transition-state theory on r2SCAN+rVV10 gives the reaction C4H7O2* + H2O → nPrCOOH + OH* at a full inhibitor layer of butanoic acid (bound by nPrCOOH → C4H7O2* + ½ H2; 6.1 per nm²) on bare Cu(111) slab (1.48 nm² cell, gas at 10 Pa) (remark: this method missed its lab check on layers' densities and losses; may be too slow, as its settled product isn't used) an Arrhenius desorption energy E_des of the gaseous product, T = 250 °C of 0.80 eV, a log10(A_des / s⁻¹) for the gaseous product at 250 °C of 17.6 and a log10 of the rate coefficient for desorption of the gaseous product in s⁻¹ at 250 °C of 9.8. RPBE//r2SCAN+rVV10 gives the reaction Mo(NtBu)2(NMe2)2 → Mo(NtBu)(NMe2)2* + NtBu* (Mo(NtBu)2(NMe2)2 = bis(tert-butylimido)bis(dimethylamido)molybdenum) on bare Co(0001) (1.47 nm² cell) (remark: not checked against measurements) an E(adsorbed products) − E(separated reactants), with the surface annealed of 0.43 eV. r2SCAN+rVV10 predicts that the reaction [C8H17O3P]H* + MoCl5 → [C8H17O3P]MoCl4* + HCl at a full inhibitor layer of octylphosphonic acid (bound by OctPO3H2 + OH* → PC8H18O3* + H2O; 4.1 per nm²), less one molecule per cell, on amorphous SiO2 with 4.1 OH/nm² (1.45 nm² cell) (remark: not checked against measurements; from a constrained structure, not a true saddle; one patch of a glass that a learned potential made; the products lie above the transition state; the reference layer relaxed to a lower form; the slab has a lower form) has a saddle-point energy relative to the isolated reactants of 0.44 eV. transition-state theory on rev-vdW-DF2//r2SCAN+rVV10 (no better than guessing on published processes) predicts that the initial uptake of tricarbonyl(2,3-dimethylbutadiene)ruthenium with no inhibitor on bare NiSi(010), in the setting Pnma, whose b is the shortest axis versus methylated amorphous SiO2 (a model of SiOCH), with 2.8 Si-CH3 and 1.4 OH per nm² (precursor at 10 Pa) (remark: this method missed its lab check on sticking probabilities; first steps on ideal surfaces, not a film's selectivity; one patch of a glass that a learned potential made; the slab has a lower form; the slab may have a lower form; this approach missed its lab check on selectivity; uptake on SiOCH may be too low) has a log10 of the uptake rate on NiSi(010) over that on SiOCH at 150 °C of 14.3. transition-state theory on rev-vdW-DF2//r2SCAN+rVV10 gives the reaction C8H17S* + H2O → OctSH + OH* at a full inhibitor layer of 1-octanethiol (bound by OctSH → C8H17S* + ½ H2; 6.1 per nm²) on bare W(110) slab (1.48 nm² cell, gas at 10 Pa) (remark: r2SCAN+rVV10 missed its lab check on layers' densities and losses; a higher saddle may lie on the way) a log10 of the rate constant of the reverse reaction in s⁻¹ at 250 °C of 11.2 and a log10 of the reaction probability per impingement at T = 250 °C of -16.7. ωB97M-V//r2SCAN+rVV10 predicts that B2H6 adsorbed on Si0.5Ge0.5(100)-(2×1):H (1 H per dimer atom) (1.22 nm² cell) (remark: not checked against measurements; one random arrangement of the alloy) has an adsorption energy of the intact molecule, negative when bound of -0.27 eV. r2SCAN+rVV10 predicts that the reaction [C12H28NSi]* + HfCl4 → Cl* + [C12H28NSi]HfCl3* at a full inhibitor layer of (dimethylamino)dimethyl(octyl)silane (bound by SiMe2(nOct)(NMe2) → SiC12H28N* + ½ H2; 1.9 per nm²), less one molecule per cell, on bare Ru(0001) (1.57 nm² cell) (remark: not checked against measurements; the reference layer relaxed to a lower form) has a final-state energy with products adsorbed, relative to reactants at infinite separation of -0.47 eV. rev-vdW-DF2//r2SCAN+rVV10 gives H2 adsorbed on Cu2O(100) with 5.6 bridging OH per nm² (a model of copper's native oxide), carrying the product of O-H* + CoCp2 → O-Co(C5H5)* + CpH (1.43 nm² cell) (remark: not checked against measurements; a bond of the adsorbed molecule is much longer than in the gas; the precursor's own reaction is doubtful) an adsorption energy of the intact molecule, negative when bound of -0.34 eV. transition-state theory on HSE06-D3(BJ)//r2SCAN+rVV10 gives the reaction O-H* + GaCl3 → O-GaCl2* + HCl at a full inhibitor layer of aniline (bound by aniline + OH* → C6H6N* + H2O; 4.5 per nm²), less one molecule per cell, on amorphous Al2O3 with 7.2 OH per nm² (1.11 nm² cell, gas at 10 Pa) (remark: not checked against measurements; one patch of a glass that a learned potential made; the slab has a lower form; with estimated vibrations) a log10(net TOF / s⁻¹) at 150 °C, without competing reactions of 3.3, a log10(net TOF / s⁻¹) at 250 °C, without competing reactions of 3.1 and a log10(net TOF / s⁻¹) at 350 °C, without competing reactions of 2.4. transition-state theory on rev-vdW-DF2//r2SCAN+rVV10 gives the reaction Ru(EtCp)(NC4H4) → Ru(NC4H4)* + EtCp* (Ru(EtCp)(NC4H4) = (ethylcyclopentadienyl)(pyrrolyl)ruthenium) on bare Pt(111) (1.07 nm² cell, gas at 10 Pa) (remark: this method missed its lab check on sticking probabilities; a lower, reacted state exists; crowded by its periodic images; its electronic state is in doubt; with estimated vibrations) a log10(net TOF / s⁻¹) at 150 °C, without competing reactions of 2.4, a log10(net TOF / s⁻¹) at 250 °C, without competing reactions of 3.8, a log10(net TOF / s⁻¹) at 350 °C, without competing reactions of 3.5 and a log10(net TOF / s⁻¹) at 450 °C, without competing reactions of 1.8. r2SCAN+rVV10 gives the reaction LaCp3 → C15H14La* + H* (by C-H scission, on the surface's metal atoms; LaCp3 = tris(cyclopentadienyl)lanthanum) on clean (100) surface of TiN (1.16 nm² cell) (remark: this method missed its lab check on barriers) an E_TS − E_IS, with the adsorbed state as initial state (IS) of 1.18 eV and a saddle-point energy relative to the isolated reactants of -0.13 eV. r2SCAN+rVV10 gives GeCl4 adsorbed on amorphous HfO2 with 6.7 OH per nm² (1.19 nm² cell) (remark: not checked against measurements; one patch of a glass that a learned potential made) an adsorption energy of the intact molecule, negative when bound of -1.37 eV. transition-state theory on rev-vdW-DF2//r2SCAN+rVV10 gives the reaction O-H* + MoCl5 → O-MoCl4* + HCl on hydroxylated rutile SnO2(110), with 4.7 terminal OH and 4.7 bridging OH per nm² (1.29 nm² cell, gas at 10 Pa) (remark: this method missed its lab check on sticking probabilities; other bonds change too; sensitive to the slab's thickness; the saddle may be that of another motion) a log10 of the rate constant of the reverse reaction in s⁻¹ at 250 °C of 9.8 and a log10 of the reaction probability per impingement at T = 250 °C of 0.0. transition-state theory on r2SCAN+rVV10 predicts that the reaction N-H* + CCTBA → N-Co2(CO)6(C6H10·H)* (with further changes of bonds; CCTBA = dicobalt hexacarbonyl tert-butylacetylene) on amorphous Si3N4 with surface densities of 4.3 NH2 and 4.3 NH per nm² (1.16 nm² cell, gas at 10 Pa) (remark: this method missed its lab check on sticking probabilities; a higher saddle may lie on the way; a lower path may exist; a lower, reacted state exists; its edge-sharing tetrahedra may be unusually reactive; one patch of a glass that a learned potential made; the slab has a lower form; with estimated vibrations) has a lg(A/s⁻¹) for the forward reaction of the adsorbed reactant, T = 250 °C of 14.6 and a base-10 logarithm of the unimolecular rate constant from the adsorbed state in s⁻¹ at 250 °C of -7.5. r2SCAN+rVV10 gives tetrakis(dimethylamido)hafnium adsorbed on a full inhibitor layer of pyridine (bound by pyridine → pyridine*; 1.9 per nm²) on disordered RuO2/Ru(0001) with 3.8 OH nm⁻², a stand-in for ruthenium's native oxide (1.57 nm² cell) (remark: one patch of a glass that a learned potential made; the reference layer relaxed to a lower form) a nearest-neighbor distance from the molecule's N to surface H of 1.82 Å, a nearest-neighbor distance from the molecule's Hf to surface O of 2.20 Å, a z(Hf, precursor) − z(top heavy atom, undisturbed layer) of -1.8 Å and a net QTAIM (Bader) charge of the adsorbed species of 0.28 e. transition-state theory on rev-vdW-DF2//r2SCAN+rVV10 gives the reaction [C4H9S]* + Hf(NMe2)4 → NMe2* + [C4H9S]Hf(NMe2)3 (Hf(NMe2)4 = tetrakis(dimethylamido)hafnium) at a full inhibitor layer of butanethiol (bound by BuSH → C4H9S* + H*; 4.4 per nm²) on bare NiSi(010), in the setting Pnma, whose b is the shortest axis (1.13 nm² cell, gas at 10 Pa) (remark: not checked against measurements; crowded by its periodic images; from a constrained structure, not a true saddle; the final products' energy is unknown; the slab has a lower form; with estimated vibrations) a log10(net TOF / s⁻¹) at 150 °C, without competing reactions of -53.6, a log10(net TOF / s⁻¹) at 250 °C, without competing reactions of -44.7 and a log10(net TOF / s⁻¹) at 350 °C, without competing reactions of -38.7.